Ce₂ZrO₆ [P-3m1], +1.6% biaxial strain in the (0001) plane by DFT-PBE → strain energy 4.416 meV atom⁻¹, average in-plane normal stress (+ tensile, − compressive) 3.666 GPa
PtNi5 [P2/m], +0.75% uniaxial strain along [010] by MEAM (force field) → strain energy 0.557 meV atom⁻¹, uniaxial stress (+ tensile, − compressive) 1.992 GPa
NaBaZrBiO₆ [P4/nmm], -0.5% uniaxial strain along [110] by MACE-MPA-0 (machine-learned potential) → strain energy 0.296 meV atom⁻¹, uniaxial stress (+ tensile, − compressive) -1.262 GPa
InGa₃Al₂P₆ [Cm], +2.4% biaxial strain in the (100) plane, other dimensions held by GFN1-xTB (tight binding) → strain energy 12.88 meV atom⁻¹, average in-plane normal stress (+ tensile, − compressive) 3.611 GPa
SrTiO₃ [Amm2], -1.5% uniaxial strain along [001] by DFT-PBE → strain energy 1.843 meV atom⁻¹, uniaxial stress (+ tensile, − compressive) -3.114 GPa
ReO3-type WO₃, +1% biaxial strain in the (001) plane by PET-OMat-S (machine-learned potential) → strain energy 5.371 meV atom⁻¹, average in-plane normal stress (+ tensile, − compressive) 5.857 GPa
tetradymite-type Sb₂SeTe₂, +1.5% biaxial strain in the (0001) plane by DFT (LDA) → strain energy 3.297 meV atom⁻¹, average in-plane normal stress (+ tensile, − compressive) 1.174 GPa
NaLi₂Sc₃N₃Cl₃ [Cm], +2.4% biaxial strain in the (010) plane, other dimensions held by PET-OMat-S (machine-learned potential) → strain energy 6.964 meV atom⁻¹, average in-plane normal stress (+ tensile, − compressive) 2.872 GPa
CdTe [P6422], -2% uniaxial strain along [0001] by DFT-PBE → strain energy 1.323 meV atom⁻¹, uniaxial stress (+ tensile, − compressive) -0.643 GPa
epsilon-FeSi-type NiSi, +4.5% uniaxial strain along [110], other dimensions held by PET-OMat-S (machine-learned potential) → strain energy 14.97 meV atom⁻¹, uniaxial stress (+ tensile, − compressive) 8.654 GPa
Ge₂SSe, two-dimensional crystal, +1.2% biaxial strain in its plane by PET-OMat-S (machine-learned potential) → strain energy 1.706 meV atom⁻¹, avg. in-plane σ_2D (tension > 0) 0.514 N/m
CrMnV2O8 [C2/m], -0.5% biaxial strain in the (001) plane by MACE-MPA-0 (machine-learned potential) → strain energy 0.374 meV atom⁻¹, average in-plane normal stress (+ tensile, − compressive) -0.934 GPa
NaLiTaVO₆ [R3], +2.4% biaxial strain in the (11-20) plane, other dimensions held by PET-OMAD-S+D3(BJ) (machine-learned potential) → strain energy 10.22 meV atom⁻¹, average in-plane normal stress (+ tensile, − compressive) 6.168 GPa
SrPbSiGeO₆ [Pmmm], -1.5% biaxial strain in the (001) plane by PBE+D3(BJ) → strain energy 6.911 meV atom⁻¹, average in-plane normal stress (+ tensile, − compressive) -6.950 GPa
Ti₂V₂CN [C2/m], +1% biaxial strain in the (001) plane, other dimensions held by GFN1-xTB (tight binding) → strain energy 3.169 meV atom⁻¹, average in-plane normal stress (+ tensile, − compressive) 3.648 GPa
PrRu3B2 [P6/mmm], -2% biaxial strain in the (0001) plane by SevenNet-0 (machine-learned potential) → strain energy 11.43 meV atom⁻¹, average in-plane normal stress (+ tensile, − compressive) -6.783 GPa
InAlSb₂ [Amm2], +1.5% shear strain between [100] and [010] by DFT-r2SCAN (remark: doubtful) → strain energy 0.648 meV atom⁻¹
Hg₅S₄Te [I-4m2], +2% biaxial strain in the (100) plane by DFT-r2SCAN → strain energy 5.114 meV atom⁻¹, average in-plane normal stress (+ tensile, − compressive) 1.516 GPa
Co₃Pd₃In₂Bi₂ [Pmm2], +2% biaxial strain in the (010) plane, other dimensions held by PET-OMat-S (machine-learned potential) → strain energy 10.18 meV atom⁻¹, average in-plane normal stress (+ tensile, − compressive) 4.112 GPa
LiFeS₂O₈ [C2/m], +1.5% biaxial strain in the (100) plane by SevenNet-l3i5 (machine-learned potential) → strain energy 1.305 meV atom⁻¹, average in-plane normal stress (+ tensile, − compressive) 1.085 GPa
GeSi2N4 [Pm], -1.5% biaxial strain in the (100) plane by DFT-PBE → strain energy 6.573 meV atom⁻¹, average in-plane normal stress (+ tensile, − compressive) -6.272 GPa
B20 RuSi, -1.5% biaxial strain in the (001) plane by DFT-PBEsol → strain energy 5.961 meV atom⁻¹, average in-plane normal stress (+ tensile, − compressive) -5.002 GPa
Co₃NiGe₂ [Pm], +1.5% shear strain between [100] and [010] by MACE-MPA-0 (machine-learned potential) → strain energy 0.668 meV atom⁻¹, tangential stress 1.226 GPa
beta-Li₂TiO₃ [C2/c], +1% biaxial strain in the (100) plane by rigid-ion Morse (force field) → strain energy 0.966 meV atom⁻¹, average in-plane normal stress (+ tensile, − compressive) 1.662 GPa